DFT results

formula & space group & theory & m$_e$* [m_0] \\
\hline
barium bismuth oxide Ba$_8$Bi$_4$O$_{17}$ & Cm & r²SCAN & 1.70 \\
rubidium thallium calcium chloride RbTlCaCl$_4$ & I4mm & r2SCAN+rVV10 & 1.00 \\
SnSbO$_2$Br & Cmcm & r²SCAN & 0.35 \\
Fr2NaInCl6 & Fm-3m & r2SCAN+rVV10 & 0.48 \\
AcCrSbO6 & Cc & r2SCAN+U & 15.00 \\
Na2MnSiO4 & Pc & r2SCAN+U & 0.46 \\
potassium sodium osmium oxide K$_2$Na$_2$OsO$_6$ & C2/m & r²SCAN & 1.90 \\
potassium cerium yttrium sulfide K$_3$Ce$_2$YS$_6$ & C2/m & r2SCAN+rVV10 & 1.30 \\
C$_8$H$_{12}$ClNO$_6$ & P$\bar{1}$ & r2SCAN+rVV10 & 21.00 \\
silver cadmium gallium fluoride Ag$_2$CdGaF$_8$ & P2/m & r²SCAN & 10.00 \\
La2HfO5 & Pnma & r²SCAN & 0.62 \\
C$_{13}$H$_{18}$N$_2$O$_6$ & P$\bar{1}$ & r2SCAN+rVV10 & 4.70 \\
Ca$_2$ZnAsP & Cmc2$_1$ & r²SCAN & 0.36 \\
LiAgHgBr4 & Imma & r2SCAN+rVV10 & 0.27 \\
K2CaMgF6 & P4/mmm & r²SCAN & 0.55 \\
Rb$_4$MgCdPb$_2$ intermetallic & C2/m & r²SCAN & 0.22 \\
RbRa2Fe2F9 & P1 & r2SCAN+U & 12.00 \\
C$_6$H$_9$N$_3$S$_3$ & P6$_3$/m & r2SCAN+rVV10 & 2.10 \\
C4H8ErNO8 & P21 & r2SCAN+rVV10 & 5.70 \\
KGd(CO$_3$)F$_2$ & Fddd & r²SCAN & 25.00 \\
Sr2CaAs2 & P-3m1 & r2SCAN+rVV10 & 0.44 \\
Pb9As4S15 & R3m & r2SCAN+rVV10 & 1.20 \\
Sr$_2$(HF$_2$)(PF$_6$)F$_2$ & P$\bar{1}$ & r²SCAN & 0.63 \\
lithium cadmium plutonium oxide LiCdPuO$_5$ & C2/c & r²SCAN & 5.20 \\
Na2WMoO6 & P21/c & r2SCAN+U & 0.59 \\
strontium protactinium selenide SrPa$_2$Se$_6$ & P$\bar{3}$1m & r2SCAN+rVV10 & 11.00 \\
CsBrF$_4$ & C2/c & r²SCAN & 7.90 \\
C$_{13}$H$_{16}$N$_4$O$_3$ & P$\bar{1}$ & r2SCAN+rVV10 & 6.00 \\
Cs$_3$H$_2$I & P$\bar{3}$m1 & r2SCAN+rVV10 & 0.53 \\
Y2Ag2USe6 & P-1 & r2SCAN+rVV10 & 2.80 \\
silver aluminum selenide AgAlSe$_2$ & P3m1 & r²SCAN & 0.17 \\
C28H24N2O2S & C2 & r2SCAN+rVV10 & 3.60 \\